compound & symmetry & system & method & remark & result & experiment \\
\hline
Al$_5$P$_2$As$_2$Bi & R3m & -0.5% biaxial strain in the (0001) plane & r2SCAN & - & lattice parameter along the a axis 4.021 Å; unit-cell edge length c 49.95 Å; volumetric mass density 3.957 g cm⁻³; average distance from each atom to its closest neighbor 2.434 Å; shortest center-to-vertex distance in the Al coordination polyhedron 2.365 Å; maximum distance from Al to its first-shell neighbors 2.716 Å & - \\
ordered Li$_{0.5}$K$_{1.5}$S & P$\bar{4}$m2 & - & HSE06 & - & calculated band gap 3.31 eV & - \\
KYSTe & R3m & - & HISS & - & calculated band gap 2.34 eV & - \\
InGa$_3$N$_3$Sb & P3m1 & - & r²SCAN+SOC & - & V/N 16.9 A^3/atom & - \\
Ba2CaS3 & P-3m1 & - & HSE06 & - & calculated direct band gap 3.449 eV & - \\
BaSrCa$_2$Ge$_2$ & Pmn2$_1$ & - & HLE17 & - & calculated band gap 0.62 eV & - \\
InAl$_5$P$_6$ & C222 & - & r2SCAN & - & lowest zone-centre optic mode frequency (negative when imaginary) 95.42 cm^-1; average κ$_L$ at room temperature 33.21 W m-1 K-1; lattice thermal conductivity (κ$_{xx}$ + κ$_{yy}$ + κ$_{zz}$)/3 at room temperature with one isotope per element 33.28 W m-1 K-1 & - \\
ordered Sc$_{0.6}$In$_{0.4}$N & Immm & - & r2SCAN & - & directionally averaged hole effective mass (harmonic mean) 0.459 m0; G$_H$ 127.3 GPa; aggregate Young's modulus Y (VRH) 315.5 GPa; Hill-averaged Poisson ratio 0.239; polycrystalline P-wave velocity 7.845 km s⁻¹ & - \\
In2O & P63mc & - & r2SCAN & - & volumetric mass density 6.751 g cm⁻³; average distance from each atom to its closest neighbor 2.414 Å; lattice parameter along the a axis 3.206 Å; unit-cell edge length c 13.57 Å; mean distance between the indium site and the 3 closest atoms 2.422 Å & In2O (phase not stated): density = 6.99 g/cm³ \\
HfTi2S6 & P-31m & -0.5% biaxial strain in the (0001) plane & rVV10 & without LO-TO splitting & highest-frequency Γ mode without LO–TO splitting 334 cm^-1 & - \\
YNiGe & P6$_3$/mmc & - & r2SCAN & doubtful: it relaxed to a cell whose proportions differ from the given one's by over 8% & bulk modulus K 101 GPa & - \\
Zr$_6$CSb & R$\bar{3}$ & on the lattice of Ti6CSb & TM & - & N(E) within ~0.2 eV of E$_F$ 0.778 states/eV per atom & - \\
RhAlCu$_4$ & P4/mmm & - & PET-OMAD-S (machine-learned potential) & - & E$_{form}$ -0.07 eV atom⁻¹ & - \\
BaLaTe2 & R-3m & +2% biaxial strain in the (0001) plane, other dimensions held & PBEsol & without LO-TO splitting & highest-frequency Γ mode without LO–TO splitting 130 cm^-1 & - \\
YNiHgSn$_2$ & I$\bar{4}$m2 & - & SevenNet-l3i5 (machine-learned potential) & without LO-TO splitting & highest-frequency Γ mode without LO–TO splitting 184 cm^-1 & - \\
CsRbH$_2$Cl$_4$ & I422 & - & PBEsol+D3 & doubtful & directionally averaged hole effective mass (harmonic mean) 1.292 m0 & - \\
LaPt$_2$Cu$_2$ & P4/mmm & - & vdW-DF3-opt2 & - & V/N 18.4 A^3/atom & - \\
In$_6$N$_5$P & P31m & - & PET-MAD-S 1.6+D3(BJ) (machine-learned potential) & without LO-TO splitting & highest-frequency Γ mode without LO–TO splitting 574 cm^-1 & - \\
Zr2N2Se & P63/mmc & at 4 GPa & SevenNet-0 (machine-learned potential) & - & lowest zone-centre optic mode frequency (negative when imaginary) 57.47 cm^-1 & - \\
NiAs-type aluminum arsenide & - & +1.2% biaxial strain in the (0001) plane & SCAN & - & N(E) within ~0.2 eV of E$_F$ 0.136 states/eV per atom; total energy per atom referenced to zero strain 2.543 meV/atom; mean in-plane stress (negative in compression) 2.226 GPa & - \\
Hf2TiSe6 & R-3 & - & r²SCAN+D3(BJ)+SOC & doubtful: it includes the strain energy of another functional's geometry & E$_{form}$ -1.46 eV atom⁻¹ & - \\
MgRhZn & Amm2 & +3% biaxial strain in the (100) plane, other dimensions held & r2SCAN & - & N(E) within ~0.2 eV of E$_F$ 0.253 states/eV per atom; total energy per atom referenced to zero strain 21.68 meV/atom; mean in-plane stress (negative in compression) 7.320 GPa & - \\
Cs$_2$PbSeSO$_8$ & R3m & - & GW (G0W0@r²SCAN) & - & calculated band gap 6.38 eV & - \\
PtRh$_2$Zn & Cmmm & - & HSE12 & - & lowest zone-centre optic mode frequency (negative when imaginary) 82.31 cm^-1 & - \\